Relaxed structures from a DFT study of these cases:
- dicobalt hexacarbonyl tert-butylacetylene adsorbed on amorphous Si3N4 with 4.3 NH2 and 4.3 NH per nm²
- the reaction CCTBA → Co2(CO)5(C6H10)* + CO (CCTBA = dicobalt hexacarbonyl tert-butylacetylene) on amorphous Si3N4 with 4.3 NH2 and 4.3 NH per nm²
- the reaction N-H* + CCTBA → N-Co2(CO)6(C6H10·H)* (with further changes of bonds; CCTBA = dicobalt hexacarbonyl tert-butylacetylene) on amorphous Si3N4 with 4.3 NH2 and 4.3 NH per nm²

They can include metastable forms and reference structures, such as a clean host or a free molecule. Learned potentials proposed many of the starting structures, and made any amorphous part.

A slab (H28N46Si31), relaxed in r2SCAN+rVV10 with the first 39 atoms held:
105
Lattice="10.7284 0 0 0.5929 10.8538 0 0 0 32.5" pbc="T T F"
H 2.188 4.547 6
H 5.754 2.33 6.18
H 10.494 4.261 6.169
H 3.997 7.335 6.398
H 6.981 8.052 6.418
H 3.483 2.948 6.589
H 6.258 10.457 6.727
H 5.228 4.859 6.786
Si 1.007 4.577 6.898
H 1.956 8.568 7.009
H 10.335 1.802 7.179
N 3.734 6.919 7.282
Si 5.192 1.868 7.478
N 3.711 2.662 7.536
N 8.811 6.255 7.483
H 2.967 10.382 7.474
N 5.474 0.144 7.553
H 8.732 0.884 7.606
H 11.187 8.916 7.608
N 0.959 6.191 7.706
Si 7.428 7.49 7.714
N 8.138 0.096 7.828
Si 4.791 5.75 7.882
Si 2.231 7.385 7.867
N 10.335 8.554 8.019
N 1.193 3.546 8.275
Si 10.277 6.88 8.401
N 3.258 10.443 8.433
Si 10.619 2.415 8.501
N 6.178 6.616 8.522
Si 6.697 0.455 8.707
N 6.376 2.136 8.839
Si 2.889 3.427 8.774
Si 9.291 9.658 8.783
Si 8.696 4.95 8.914
N 7.897 8.588 8.904
N 9.094 3.269 8.985
N 3.942 4.813 9.137
N 2.371 7.853 9.543
Si 2.262 0.795 9.617
N 0.54 1.135 9.559
Si 3.485 9.261 9.629
Si 7.498 3.028 9.838
N 9.795 5.971 9.783
N 7.275 4.74 9.893
N 3.077 2.261 9.999
N 4.979 8.625 9.998
Si 6.638 8.918 10.039
Si 6.424 6.198 10.214
N 7.103 10.531 10.345
N 9.648 10.517 10.317
Si 3.918 5.091 10.825
N 3.427 10.559 10.809
Si 10.528 0.269 10.902
Si 1.965 7.062 11.103
N 7.034 7.589 11.097
N 5.013 6.28 11.248
N 2.294 5.338 11.281
Si 10.033 5.746 11.438
N 7.791 2.459 11.459
Si 8.427 10.336 11.511
Si 3.645 2.446 11.629
N 4.627 3.788 11.604
Si 4.704 7.941 11.612
N 0.964 9.681 11.62
N 10.515 4.111 11.775
N 11.11 7.049 11.761
N 3.037 7.986 12.143
N 4.74 1.27 12.248
N 10.487 1.362 12.267
Si 9.446 2.77 12.262
Si 4.381 10.702 12.264
Si 1.431 4.237 12.375
Si 10.638 8.571 12.427
N 8.96 8.86 12.377
Si 6.454 1.773 12.541
H 5.097 4.008 12.477
N 8.729 6.025 12.509
Si 7.918 7.508 12.541
N 2.207 2.69 12.581
N 5.268 9.274 12.582
Si 2.147 9.357 12.842
N 7.389 0.388 12.899
H 8.552 5.313 13.206
Si 1.276 1.374 13.264
N 2.955 10.814 13.324
H 5.761 9.114 13.454
H 7.871 10.675 13.727
N 6.216 2.883 13.824
N 9.084 3.241 13.903
N 0.866 8.792 13.879
N 1.319 4.856 13.99
N 7.03 7.623 14.033
H 1.215 5.857 14.087
H 6.993 3.412 14.19
H 6.393 6.862 14.239
H 9.863 3.748 14.317
H 8.771 2.504 14.522
H 5.466 2.726 14.478
H 2.006 4.505 14.642
H 0.97 8.114 14.619
H 7.618 7.773 14.843
N 0.911 1.611 14.919
H 10.767 2.016 15.209
H 1.165 0.833 15.509

A slab (C12Co2H38N46O6Si31), relaxed in r2SCAN+rVV10 with the first 39 atoms held:
135
Lattice="10.7284 0 0 0.5929 10.8538 0 0 0 32.5" pbc="T T F"
H 2.188 4.547 6
H 5.754 2.33 6.18
H 10.494 4.26 6.169
H 3.997 7.335 6.398
H 6.981 8.052 6.418
H 3.483 2.948 6.589
H 6.258 10.457 6.727
H 5.228 4.858 6.786
Si 1.007 4.578 6.898
H 1.956 8.568 7.009
H 10.335 1.802 7.178
N 3.734 6.919 7.282
Si 5.192 1.868 7.478
N 3.711 2.662 7.536
N 8.811 6.255 7.483
H 2.967 10.382 7.474
N 5.474 0.144 7.553
H 8.732 0.884 7.606
H 11.187 8.916 7.608
N 0.959 6.191 7.706
Si 7.428 7.49 7.714
N 8.138 0.096 7.828
Si 4.791 5.75 7.882
Si 2.231 7.385 7.867
N 10.335 8.554 8.019
N 1.193 3.546 8.276
Si 10.277 6.88 8.401
N 3.258 10.443 8.433
Si 10.619 2.415 8.501
N 6.178 6.616 8.522
Si 6.696 0.455 8.708
N 6.376 2.136 8.84
Si 2.89 3.427 8.774
Si 9.291 9.658 8.783
Si 8.696 4.95 8.914
N 7.897 8.588 8.904
N 9.094 3.269 8.985
N 3.942 4.813 9.137
N 2.371 7.853 9.543
Si 2.249 0.795 9.612
N 0.529 1.138 9.567
Si 3.474 9.262 9.639
Si 7.494 3.032 9.843
N 9.805 5.962 9.783
N 7.27 4.745 9.884
N 3.07 2.26 9.994
N 4.973 8.637 10.002
Si 6.626 8.922 10.012
Si 6.416 6.202 10.219
N 7.095 10.529 10.345
N 9.642 10.509 10.311
Si 3.917 5.092 10.823
N 3.391 10.563 10.812
Si 10.517 0.261 10.904
Si 1.986 7.077 11.114
N 6.98 7.626 11.124
N 5.008 6.277 11.246
N 2.299 5.35 11.274
Si 10.051 5.733 11.439
N 7.774 2.465 11.465
Si 8.422 10.298 11.497
Si 3.637 2.441 11.619
N 4.628 3.781 11.602
Si 4.761 7.95 11.639
N 0.954 9.672 11.618
N 10.541 4.107 11.828
N 0.396 7.043 11.769
N 3.066 8.019 12.147
N 4.718 1.25 12.225
N 10.447 1.347 12.279
Si 9.422 2.787 12.279
Si 4.324 10.707 12.275
Si 1.473 4.265 12.406
N 8.694 5.977 12.445
Si 10.633 8.558 12.427
N 8.958 8.834 12.354
Si 6.423 1.752 12.528
H 5.045 4.036 12.489
Si 7.926 7.474 12.548
N 2.211 2.686 12.579
N 5.214 9.285 12.698
H 6.183 9.559 12.832
N 7.247 0.28 12.867
Si 2.129 9.36 12.853
Si 1.239 1.407 13.235
H 8.64 5.333 13.229
N 2.908 10.834 13.333
H 7.66 0.078 13.766
N 6.211 2.776 13.877
N 8.99 3.244 13.898
N 0.842 8.807 13.882
N 1.631 4.985 13.957
H 6.846 3.521 14.115
H 1.347 5.946 14.074
N 7.156 7.432 14.071
H 6.562 6.637 14.268
H 8.482 2.553 14.439
H 5.325 2.814 14.354
H 9.84 3.443 14.419
H 6.755 8.255 14.487
H 0.904 8.185 14.674
N 0.738 1.873 14.819
H 1.405 4.424 14.766
H 5.091 9.284 14.996
H 10.695 1.335 15.194
H 1.49 1.869 15.496
H 2.347 10.276 15.949
O 3.699 2.139 16.026
H 2.804 7.687 15.985
C 5.215 9.368 16.072
O 7.814 0.711 16.175
C 4.267 1.267 16.507
C 6.785 0.43 16.594
O 5.638 5.728 16.606
O 9.057 8.454 16.76
C 5.848 6.795 16.964
C 7.942 8.44 17.006
C 2.202 10.204 17.028
C 2.627 7.738 17.062
C 4.489 9.328 17.199
H 1.147 9.989 17.219
Co 5.78 10.828 17.228
H 1.56 7.594 17.251
H 1.85 0.314 17.483
H 3.167 6.916 17.534
Co 6.213 8.429 17.464
C 3.073 9.094 17.635
C 5.152 0.425 18.953
C 6.237 8.288 19.244
C 2.924 9.088 19.153
H 1.875 8.952 19.423
H 3.498 8.278 19.604
H 3.264 10.032 19.584
O 5.115 0.71 20.058
O 6.247 8.197 20.382

A slab (H28N46Si31), relaxed in r2SCAN+rVV10 with the first 39 atoms held:
105
Lattice="10.7284 0 0 0.5929 10.8538 0 0 0 32.5" pbc="T T F"
H 2.188 4.547 6
H 5.754 2.33 6.18
H 10.494 4.26 6.169
H 3.997 7.335 6.398
H 6.981 8.052 6.418
H 3.483 2.948 6.589
H 6.258 10.457 6.727
H 5.228 4.858 6.786
Si 1.007 4.578 6.898
H 1.956 8.568 7.009
H 10.335 1.802 7.178
N 3.734 6.919 7.282
Si 5.192 1.868 7.478
N 3.711 2.662 7.536
N 8.811 6.255 7.483
H 2.967 10.382 7.474
N 5.474 0.144 7.553
H 8.732 0.884 7.606
H 11.187 8.916 7.608
N 0.959 6.191 7.706
Si 7.428 7.49 7.714
N 8.138 0.096 7.828
Si 4.791 5.75 7.882
Si 2.231 7.385 7.867
N 10.335 8.554 8.019
N 1.193 3.546 8.276
Si 10.277 6.88 8.401
N 3.258 10.443 8.433
Si 10.619 2.415 8.501
N 6.178 6.616 8.522
Si 6.696 0.455 8.708
N 6.376 2.136 8.84
Si 2.89 3.427 8.774
Si 9.291 9.658 8.783
Si 8.696 4.95 8.914
N 7.897 8.588 8.904
N 9.094 3.269 8.985
N 3.942 4.813 9.137
N 2.371 7.853 9.543
Si 2.262 0.796 9.616
N 0.54 1.135 9.557
Si 3.484 9.262 9.631
Si 7.498 3.028 9.838
N 9.796 5.968 9.782
N 7.275 4.74 9.894
N 3.08 2.261 9.997
N 4.979 8.627 10.002
Si 6.638 8.918 10.04
Si 6.424 6.199 10.215
N 7.103 10.531 10.346
N 9.649 10.518 10.317
Si 3.923 5.092 10.825
N 3.424 10.56 10.811
Si 10.531 0.266 10.9
Si 1.963 7.063 11.103
N 7.038 7.588 11.096
N 5.013 6.283 11.248
N 2.298 5.338 11.283
Si 10.027 5.745 11.437
N 7.794 2.457 11.457
Si 8.427 10.336 11.51
Si 3.653 2.448 11.624
N 4.638 3.788 11.6
Si 4.699 7.943 11.615
N 0.963 9.676 11.615
N 10.51 4.114 11.79
N 11.106 7.047 11.758
N 3.034 7.986 12.145
N 4.739 1.269 12.251
N 10.499 1.358 12.264
Si 9.445 2.759 12.272
Si 4.374 10.705 12.269
Si 1.429 4.236 12.365
Si 10.636 8.57 12.425
N 8.958 8.86 12.377
Si 6.457 1.773 12.543
H 5.111 4.004 12.474
N 8.726 6.023 12.513
Si 7.916 7.51 12.542
N 2.217 2.7 12.576
N 5.261 9.276 12.587
Si 2.14 9.356 12.843
N 7.39 0.387 12.897
H 8.531 5.309 13.203
Si 1.279 1.388 13.265
N 2.94 10.816 13.327
H 5.743 9.109 13.464
H 7.897 10.686 13.736
N 6.228 2.896 13.82
N 9.085 3.192 13.923
N 0.86 8.79 13.875
N 1.307 4.842 13.997
N 7.035 7.622 14.038
H 0.971 5.797 14.058
H 7.063 3.322 14.207
H 9.854 3.742 14.297
H 6.462 6.823 14.284
H 8.971 2.385 14.528
H 5.521 2.684 14.508
H 2.17 4.776 14.525
H 0.964 8.124 14.625
H 7.618 7.853 14.832
N 0.855 1.658 14.907
H 0.76 2.616 15.214
H 1.426 1.137 15.556

A slab (C12Co2H38N46O6Si31), relaxed in r2SCAN+rVV10 with the first 39 atoms held:
135
Lattice="10.7284 0 0 0.5929 10.8538 0 0 0 32.5" pbc="T T F"
H 2.188 4.547 6
H 5.754 2.33 6.18
H 10.494 4.26 6.169
H 3.997 7.335 6.398
H 6.981 8.052 6.418
H 3.483 2.948 6.589
H 6.258 10.457 6.727
H 5.228 4.858 6.786
Si 1.007 4.578 6.898
H 1.956 8.568 7.009
H 10.335 1.802 7.178
N 3.734 6.919 7.282
Si 5.192 1.868 7.478
N 3.711 2.662 7.536
N 8.811 6.255 7.483
H 2.967 10.382 7.474
N 5.474 0.144 7.553
H 8.732 0.884 7.606
H 11.187 8.916 7.608
N 0.959 6.191 7.706
Si 7.428 7.49 7.714
N 8.138 0.096 7.828
Si 4.791 5.75 7.882
Si 2.231 7.385 7.867
N 10.335 8.554 8.019
N 1.193 3.546 8.276
Si 10.277 6.88 8.401
N 3.258 10.443 8.433
Si 10.619 2.415 8.501
N 6.178 6.616 8.522
Si 6.696 0.455 8.708
N 6.376 2.136 8.84
Si 2.89 3.427 8.774
Si 9.291 9.658 8.783
Si 8.696 4.95 8.914
N 7.897 8.588 8.904
N 9.094 3.269 8.985
N 3.942 4.813 9.137
N 2.371 7.853 9.543
Si 2.236 0.8 9.613
N 0.521 1.116 9.588
Si 3.47 9.266 9.636
Si 7.501 3.029 9.837
N 9.793 5.981 9.786
N 7.269 4.738 9.881
N 3.067 2.259 9.996
N 4.983 8.689 10.027
Si 6.646 8.918 10.028
Si 6.403 6.184 10.207
N 7.125 10.534 10.329
N 9.712 10.45 10.35
Si 3.896 5.098 10.824
N 3.345 10.553 10.821
Si 10.547 0.249 11.004
Si 1.962 7.08 11.113
N 6.973 7.583 11.091
N 4.984 6.287 11.212
N 2.279 5.359 11.291
Si 10.019 5.759 11.443
N 7.811 2.464 11.451
Si 8.421 10.343 11.498
Si 3.654 2.464 11.619
N 4.632 3.806 11.593
Si 4.74 7.941 11.611
N 10.514 4.139 11.795
N 11.1 7.084 11.766
N 0.87 9.7 12.04
N 3.052 8.018 12.095
N 4.772 1.274 12.176
Si 4.399 10.729 12.227
N 10.525 1.408 12.285
Si 9.457 2.794 12.285
N 8.838 8.852 12.3
Si 1.428 4.258 12.403
Si 6.476 1.79 12.533
H 5.084 4.031 12.477
N 8.681 6.021 12.478
Si 10.477 8.506 12.499
N 2.238 2.725 12.595
Si 7.837 7.491 12.551
N 5.265 9.278 12.641
N 7.419 0.409 12.887
Si 2.287 9.352 12.931
N 2.432 0.019 13.317
Si 1.311 1.406 13.287
H 8.612 5.371 13.254
H 5.181 9.095 13.638
H 7.887 10.698 13.714
N 6.208 2.895 13.808
N 9.08 3.228 13.921
N 1.275 4.834 14.015
N 7.187 7.494 14.132
H 7 3.387 14.2
H 0.912 5.763 14.187
H 9.826 3.774 14.346
N 10.541 8.236 14.261
O 1.972 8.672 14.446
H 8.825 2.471 14.544
H 5.47 2.716 14.471
H 6.713 6.679 14.492
H 6.803 8.326 14.548
H 2.048 4.667 14.644
O 4.273 6.638 14.698
H 9.678 7.95 14.713
N 0.861 1.512 14.923
C 0.884 8.24 15.054
H 0.326 2.287 15.281
H 1.586 1.264 15.583
C 3.687 6.561 15.688
H 3.54 9.919 15.81
H 4.857 8.96 16.513
O 9.649 5.468 16.641
C 4.159 9.782 16.697
C 10.395 6.336 16.754
Co 0.82 7.672 16.893
H 4.742 10.693 16.863
Co 2.892 6.365 17.244
C 2.107 4.779 17.299
C 10.464 8.946 17.32
H 1.686 10.814 17.328
O 1.624 3.738 17.353
O 9.709 9.776 17.569
C 2.464 8.245 17.752
C 3.302 9.483 17.928
C 2.352 10.665 18.179
H 2.336 0.726 18.339
C 4.269 6.026 18.27
C 1.774 7.379 18.521
O 5.169 5.76 18.928
H 4.941 8.51 18.988
H 1.736 10.491 19.064
C 4.214 9.308 19.15
H 4.767 10.232 19.336
H 1.562 7.159 19.556
H 3.633 9.069 20.042
